Simulation summary

Task: estimate the HSE06 hybrid DFT result for RbPS2 (Cc).
Answer: average distance between P and its 3 nearest neighbours 2.139 Å